Computed values

Crystal  System  Theory  Remark  Initial-state O 1s binding-energy shift (relative to its element's mean in the defect-free film) [eV]  Initial-state O 1s binding-energy shift (relative to the same atom without the defect) [eV]
a-InZnO (In:Zn = 2:1)  O atom (bonded to 3 In; 3.90 Å from the defect) at an O vacancy holding two H (charge 0; as two H on metals; the missing O was bonded to 3 In and 1 Zn; nearest metals In at 2.0 Å, In at 2.1 Å, In at 2.4 Å, Zn at 2.7 Å and In at 3.3 Å)  r2SCAN meta-GGA  not checked against measurements; a learned potential made the glass; with the core hole its sign may differ  -0.15  -0.10
a-GaZnO (Ga:Zn = 1:5)  O atom (bonded to 1 Ga and 2 Zn; 3.43 Å from the defect) at interstitial H (charge +1; as a hydroxyl; nearest metals Zn at 2.5 Å, Zn at 2.6 Å, Zn at 2.6 Å, Zn at 2.7 Å and Zn at 2.7 Å)  r2SCAN meta-GGA  not checked against measurements; a learned potential made the glass; includes a lasting rearrangement of the glass; without the cell's charged background, about 0.2 eV higher per unit of positive charge; with the core hole its sign may differ  0.21  -0.13